Simulation summary

amorphous indium gallium oxide with an atomic In:Ga ratio of 1:5, O atom (bonded to 2 In and 1 Ga; 3.85 Å from the defect) at an O vacancy (charge 0; the missing O was bonded to 2 In and 2 Ga; nearest metals Ga at 1.0 Å, Ga at 2.2 Å, In at 2.2 Å, In at 2.8 Å and Ga at 3.2 Å) by DFT-r2SCAN (remark: not checked against measurements; a learned potential made the glass; with the core hole its sign may differ) -> O 1s XPS binding energy shift (initial-state approximation) referenced to the mean of all O sites in the defect-free film -0.16 eV, ΔEB(O 1s, initial state) with respect to the same site in the defect-free cell -0.08 eV
amorphous In-Ga-Zn oxide (In:Ga:Zn = 1:3:6), O atom (bonded to 1 Ga and 3 Zn; 3.89 Å from the defect) at an O vacancy with one H 2.5 Å away (charge -1; as H on metal; the missing O was bonded to 1 Ga and 2 Zn; the metals nearest to the vacant site are Zn at 1.3 Å, Ga at 1.7 Å, Ga at 2.8 Å, Zn at 2.9 Å and Zn at 3.4 Å) by DFT-r2SCAN (remark: not checked against measurements; a learned potential made the glass; metals trap two of the electrons, and in HSE06 such forms are almost never as stable as charge +1; without the cell's charged background, about 0.2 eV higher per unit of positive charge; with the core hole its sign may differ) -> O 1s XPS binding energy shift (initial-state approximation) referenced to the mean of all O sites in the defect-free film -0.35 eV, ΔEB(O 1s, initial state) with respect to the same site in the defect-free cell -0.46 eV
amorphous gallium zinc oxide with an atomic Ga:Zn ratio of 5:1, O atom (bonded to 3 Ga; 1.94 Å from the defect) at an O vacancy with one H 2.9 Å away (charge -1; as H on metal; the missing O was bonded to 3 Ga; the metals nearest to the vacant site are Ga at 1.6 Å, Ga at 1.6 Å, Ga at 2.1 Å, Ga at 3.4 Å and Ga at 3.4 Å) by DFT-r2SCAN (remark: not checked against measurements; a learned potential made the glass; metals trap two of the electrons; without the cell's charged background, about 0.2 eV higher per unit of positive charge; with the core hole its sign may differ) -> O 1s XPS binding energy shift (initial-state approximation) referenced to the mean of all O sites in the defect-free film -0.59 eV, ΔEB(O 1s, initial state) with respect to the same site in the defect-free cell -0.36 eV
amorphous indium zinc oxide with an atomic In:Zn ratio of 5:1, O atom (bonded to 4 In; to 3 In without the defect; 3.18 Å from the defect) at an O vacancy (charge +2; the missing O was bonded to 3 In; nearest metals In at 1.9 Å, In at 2.1 Å, In at 3.0 Å, In at 3.6 Å and In at 3.7 Å) by DFT-r2SCAN (remark: not checked against measurements; a learned potential made the glass; includes a lasting rearrangement of the glass; without the cell's charged background, about 0.2 eV higher per unit of positive charge; with the core hole its sign may differ) -> O 1s XPS binding energy shift (initial-state approximation) referenced to the mean of all O sites in the defect-free film 0.07 eV, ΔEB(O 1s, initial state) with respect to the same site in the defect-free cell 0.12 eV
amorphous indium zinc oxide with an atomic In:Zn ratio of 2:1, O atom (bonded to 4 In; 3.32 Å from the defect) at an O vacancy (charge 0; the missing O was bonded to 3 In; nearest metals In at 1.6 Å, In at 2.0 Å, In at 2.1 Å, Zn at 3.6 Å and Zn at 3.6 Å) by DFT-r2SCAN (remark: not checked against measurements; a learned potential made the glass; with the core hole its sign may differ) -> O 1s XPS binding energy shift (initial-state approximation) referenced to the mean of all O sites in the defect-free film 0.04 eV, ΔEB(O 1s, initial state) with respect to the same site in the defect-free cell 0.05 eV
amorphous mixed oxide of indium, gallium and zinc in the atomic proportions 2:1:3, O atom (bonded to 2 In, 1 Ga and 1 Zn; 3.77 Å from the defect) at interstitial H (charge +1; as a hydroxyl; nearest metals Zn at 2.2 Å, Zn at 2.4 Å, Zn at 2.4 Å, Zn at 2.5 Å and Zn at 3.2 Å) by DFT-r2SCAN (remark: not checked against measurements; a learned potential made the glass; includes a lasting rearrangement of the glass; without the cell's charged background, about 0.2 eV higher per unit of positive charge; with the core hole its sign may differ) -> O 1s XPS binding energy shift (initial-state approximation) referenced to the mean of all O sites in the defect-free film -0.14 eV, ΔEB(O 1s, initial state) with respect to the same site in the defect-free cell 0.04 eV
amorphous Ga-Zn oxide (Ga:Zn = 1:5), O atom (bonded to 1 Ga and 3 Zn; 3.39 Å from the defect) at interstitial H (charge +1; as a hydroxyl; nearest metals Zn at 2.4 Å, Zn at 2.6 Å, Zn at 3.1 Å, Ga at 3.1 Å and Zn at 3.1 Å) by DFT-r2SCAN (remark: not checked against measurements; a learned potential made the glass; without the cell's charged background, about 0.2 eV higher per unit of positive charge; with the core hole its sign may differ) -> O 1s XPS binding energy shift (initial-state approximation) referenced to the mean of all O sites in the defect-free film -0.05 eV, ΔEB(O 1s, initial state) with respect to the same site in the defect-free cell 0.03 eV
amorphous gallium zinc oxide with an atomic Ga:Zn ratio of 2:1, O atom (bonded to 3 Ga and 1 Zn; to 2 Ga and 1 Zn without the defect; 1.76 Å from the defect) at an O vacancy holding one H (charge -1; as H on metal; the missing O was bonded to 3 Ga; nearest metals Ga at 1.5 Å, Ga at 2.0 Å, Zn at 2.7 Å, Ga at 2.8 Å and Zn at 3.4 Å) by DFT-r2SCAN (remark: not checked against measurements; a learned potential made the glass; metals trap two of the electrons; without the cell's charged background, about 0.2 eV higher per unit of positive charge; with the core hole its sign may differ) -> O 1s XPS binding energy shift (initial-state approximation) referenced to the mean of all O sites in the defect-free film -0.14 eV, ΔEB(O 1s, initial state) with respect to the same site in the defect-free cell -0.15 eV